Computed values

| formula | symmetry | case | theory | remark | result |
|---|---|---|---|---|---|
| ScS(11-20) | P6$_3$/mmc, #194 | 5.4 Å film | HSE | - | WF 2.7 eV |
| Fe$_3$Co$_4$NiB$_4$ | Amm2, #38 | substitutional Pt impurity at the Fe site (Pt$_{\mathrm{Fe}}$) (next to 4 B, 6 Co, 4 Fe and 1 Ni), 1 in 9 | GGA-PBEsol | - | N(E) within ~0.4 eV of E$_F$ 0.925 states/eV per atom; spin polarisation in the vicinity of the Fermi level -36.58 %; total spin magnetic moment of the cell 25.77 Bohr magnetons; largest single-site spin moment (m$_{max}$) 2.087 Bohr magnetons |
| Sc$_2$AuAl$_3$ | P6$_3$/mmc, #194 | - | HSE | - | theoretical band gap 0.0 eV |
| alpha′-Ag3In | Pm-3m | Ni substituting for Ag, 1 in 24 | rev-vdW-DF2 | doubtful | N(E) within ~0.4 eV of E$_F$ 0.350 states/eV per atom |
| CaTcF6 | Fm-3m | - | GGA-PBEsol | without LO-TO splitting | highest phonon wavenumber at q = 0 (without LO–TO splitting) 651 cm^-1 |
| Sr$_3$Fe$_2$CoO$_9$ | P-3m1, #164 | substitutional Ca impurity at the Sr site (Ca$_{\mathrm{Sr}}$) (site 2 of 2), 1 in 9 | r²SCAN+rVV10 | - | N(E) within ~0.4 eV of E$_F$ 0.238 states/eV per atom; spin polarisation in the vicinity of the Fermi level -32.28 %; total spin magnetic moment of the cell 29.16 Bohr magnetons; largest single-site spin moment (m$_{max}$) 3.096 Bohr magnetons |
| GdAgSi | P-62m, #189 | - | MACE-MPA-0 (machine-learned potential) | - | volume 21 A^3/atom |
| Ti6Al2C | Fm-3m | (111) surface, 14.1 Å film | HSE | doubtful | WF 4.2 eV |